Computed values

[MACE-MPA-0 (machine-learned potential)] LiTaO3 (lithium metatantalate) (P4/mbm): E_f = -2.79 eV per atom [experiment: LiTaO3 (hexagonal, R3c): formation enthalpy = -2.9418 eV/atom (298 K)]
[MACE-MPA-0 (machine-learned potential)] InGaS3 (R-3), uniaxial [0001] strain of -1.5%: mean atomic volume = 20.5 Å³ per atom